DFT results

compound & space group & system & functional & remark & ⁹¹Zr Fermi contact term A$_{iso}$ [MHz] \\
\hline
monoclinic ZrO2 & P21/c & C on O's site next to C on O's site, charge +1, spin 1/2, on the O site with 3 Zr at a mean 2.09 Å and the O site with 3 Zr at a mean 2.09 Å, about C1 symmetry, nucleus: Zr with 5 O at 2.09 to 2.20 Å and 2 C at 2.24 to 2.33 Å, 2.33 Å from the atom with the most spin & r²SCAN on HSE06 geometries & hardly checked against measurements for such a metal; much of the isotropic part may be the PAW potential's error; the isotropic part is numerically unsure by about 3 MHz; the orbital term is left out, and may be large; the isotropic part lacks core polarization; in a test radical the isotropic part was over 25% off the all-electron value & 17.2 \\
ordered Hf$_{0.5}$Zr$_{0.5}$O$_2$ & Pc & silicon–gallium complex (Si$_{Hf}$–Ga$_{Hf}$), polar orthorhombic phase, Hf and Zr in alternate (001) planes, charge 0, spin 1/2, about C1 symmetry, nucleus: Zr with 7 O at 2.01 to 2.39 Å, 2.39 Å from the atom with the most spin & r²SCAN on HSE06 geometries & a lower, rearranged state exists; the isotropic part is numerically unsure by about 3 MHz; the isotropic part lacks core polarization; in a test radical the isotropic part was over 25% off the all-electron value & 3.23 \\
α-quartz SiO$_2$ & P3$_2$21 & zirconium–aluminum complex (Zr$_{Si}$–Al$_{Si}$), charge 0, spin 1/2, about C1 symmetry, nucleus: Zr with 4 O at 1.90 to 2.03 Å, part of the defect, 2.03 Å from the atom with the most spin & PBEsol on HSE06 geometries & HSE06, which gave the structure, may spread the hole too far; the isotropic part is numerically unsure by about 3 MHz; the isotropic part lacks core polarization & 12.0 \\
AlN & - & zirconium–titanium complex (Zr$_{Al}$–Ti$_{Al}$), charge -1, spin 1/2, about Cs symmetry, nucleus: Zr with 5 N at 2.09 to 2.59 Å, part of the defect and with the most spin & DD-PBE0 on HSE06 geometries & hardly checked against measurements for such a metal; the ground state is unsure; much of the isotropic part may be the PAW potential's error; the isotropic part is numerically unsure by about 3 MHz; the orbital term is left out, and may be large; the isotropic part lacks core polarization & 39.3 \\
hexagonal La$_2$O$_3$ & - & oxygen–zirconium complex (O$_{i}$–Zr$_{La}$), charge 0, spin 1/2, about Cs symmetry, nucleus: Zr with 5 O at 2.01 to 2.13 Å, part of the defect, 3.33 Å from the atom with the most spin & DD-PBE0 on HSE06 geometries & this charge is never the stable one; the isotropic part is numerically unsure by about 3 MHz; the isotropic part lacks core polarization & 2.86 \\
zircon (ZrSiO$_4$) & - & nitrogen–nitrogen complex (N$_{O}$–N$_{O}$), charge +1, spin 1/2, about C1 symmetry, nucleus: Zr with 7 O at 2.10 to 2.29 Å and 1 N at 2.43 Å, 3.3 Å from the atom with the most spin & r²SCAN on HSE06 geometries & a lower, rearranged state exists; the isotropic part is numerically unsure by about 3 MHz; the isotropic part lacks core polarization; in a test radical the isotropic part was over 25% off the all-electron value & -25.6 \\